Computed values

Zr4PtGa [P4/mcc], (101) surface, 8.4 Å film / r2SCAN / electron work function 3.65 eV